tetragonal CuIn5 [P4/mmm, #123], -3% isotropic strain within the (100) plane
functional: vdW-DF3-opt1
DOS near EF (about ±0.2 eV): 0.430 states/eV per atom
strain-induced change in total energy: 9.629 meV per atom
average in-plane stress (tensile positive): -1.960 GPa

BaB6 [Pm-3m]
functional: DFT-HSE06
remark: doubtful
calculated smallest direct gap: 0.437 eV

orthorhombic Nb3Ru6AlAg2 [Immm, #71]
functional: MACE-MPA-0 (machine-learned potential)
formation energy per atom: -0.10 eV per atom

triclinic Hg3STe2 [P1, #1]
functional: DFT-HSE06
average volume per atom: 32.6 Å³ per atom